Computed values

| Compound | Space group | System | Method | Remark | Result |
|---|---|---|---|---|---|
| AlGa₂BSb₄ | P3m1, trigonal | - | PBEsol | - | compression modulus 59 GPa |
| V₄C₂As₃P | Pm, monoclinic | - | r2SCAN+D3(BJ) | - | N(E) within ~0.4 eV of EF 0.566 states/eV per atom; GH 21.92 GPa; VRH Young's modulus 59.71 GPa; ω_max(Γ) of the simulation cell 692.8 1/cm; Hill-averaged Poisson ratio 0.362 |
| Sc₂AgLiTe₄ | I4̄, tetragonal | - | PBEsol | - | static dielectric constant κ 9.7 |
| W₆NbTa | Cmmm, orthorhombic | - | HSE06 | - | calculated band gap Eg 0.00 eV |
| FeV₃Ta₂ | R3̄m, rhombohedral | - | MS-PBEl | - | N(E) within ~0.2 eV of EF 0.833 states/eV per atom |
| Sn₂ZrS₃Se₃ | P3m1, trigonal | - | M06-SX | - | calculated band gap Eg 1.06 eV |
| Cu₂Hf₃ | I4/mmm, tetragonal | at a pressure of 4 GPa | HSEsol | - | calculated band gap Eg 0.00 eV |
| Nb₂TaSb₃ | Imm2, orthorhombic | - | PBEsol | - | mean atomic volume 20.7 Å³/atom |
| SnPb₂S₃ | P3̄m1, trigonal | - | mBJ | doubtful | direction-averaged hole mass mh (harmonic mean) 0.129 m0 |
| V2TeSe3 | P-3m1 | - | LDA | - | net spin moment 0.23 μ_B/atom |
| TiZr₃O₈ | P4̄3m, cubic | -1.6% equibiaxial strain in (001) | SevenNet-l3i5 (machine-learned potential) | - | mean atomic volume 11.1 Å³/atom |
| GdZn2Al2 | I4/mmm | - | HSE06 | - | wavenumber of the lowest-lying optical phonon at the Brillouin zone centre (negative if imaginary) 84.85 1/cm |
| TaNb2N5 | Cmc21 | - | r2SCAN+SOC | - | direction-averaged hole mass mh (harmonic mean) 0.565 m0; formation energy referenced to the Cmcm phases of Ta₃N₅ and Nb₃N₅ 1.848 meV/atom |
| Rb₂SCl₄IBr | I4mm, tetragonal | - | r²SCAN | doubtful | direction-averaged hole mass mh (harmonic mean) 1.515 m0 |
| TiGeO4 | I-4m2 | - | r²SCAN | - | calculated lowest direct band-gap energy E_dir 3.057 eV |
| Ga₂Cr₅Zr | P4̄m2, tetragonal | - | PBEsol | without LO-TO splitting | highest-frequency Γ mode without LO–TO splitting 330 1/cm |